Computed values

crystal & space group & case & functional & remark & energy of substitution [eV] \\
\hline
PtTe & R$\bar{3}$m, rhombohedral & Mo incorporated on the Pt sublattice, on 1 of 14 sublattice sites & r2SCAN-L & doubtful: it includes the strain energy of another functional's geometry & 1.3 \\
Sr$_3$Fe$_2$CoO$_9$ & P$\bar{3}$m1, trigonal & K incorporated on the Sr sublattice (site 2 of 2), on 1 of 9 sublattice sites & SOGGA & doubtful: it includes the strain energy of another functional's geometry & 4.7 \\
CdRh2O4 & I41/amd & Pt substituting for Rh, 1 in 8 & HSE06 hybrid DFT & doubtful: it includes the strain energy of another functional's geometry & 2.9 \\
In$_5$NAs$_3$Sb & R3m, rhombohedral & Se incorporated on the Sb sublattice, on 1 of 4 sublattice sites & PET-MAD-S 1.6 (machine-learned potential) & - & -1.1 \\
Na$_3$InCl$_6$ & R$\bar{3}$, rhombohedral & Br incorporated on the Cl sublattice, on 1 of 18 sublattice sites & AM05 & doubtful: it includes the strain energy of another functional's geometry & 0.3 \\
body-centered cubic Au & - & Rh at a substitutional site, on 1 of 32 sublattice sites & DFT (PBEsol) & - & 0.6 \\
delafossite AgAlO2 & R-3m & Nb substituting for Al, 1 in 13 & DFT-LDA & doubtful: it includes the strain energy of another functional's geometry & 3.7 \\
GeSi$_2$ & Fmmm, orthorhombic & In incorporated on the Ge sublattice (next to 2 Ge and 2 Si), on 1 of 12 sublattice sites & r2SCAN meta-GGA & doubtful & 0.9 \\
CrB-type ScSi & - & Au incorporated on the Sc sublattice, on 1 of 14 sublattice sites & MS0 & doubtful: it includes the strain energy of another functional's geometry & 2.1 \\
RbAgHgSe$_2$ & C2/m, monoclinic & Cd incorporated on the Ag sublattice, on 1 of 6 sublattice sites & HSE06 hybrid DFT & doubtful: it includes the strain energy of another functional's geometry & 0.0 \\
Sn$_3$PtS$_4$Se$_4$ & Pm, monoclinic & Al incorporated on the Sn sublattice (next to 3 S and 3 Se), on 1 of 6 sublattice sites & r2SCAN+D3(BJ) & - & -0.5 \\
Nb$_2$CSi & P6$_3$/mmc, hexagonal & vanadium incorporated on the Nb sublattice, on 1 of 16 sublattice sites & r2SCAN meta-GGA & - & 0.3 \\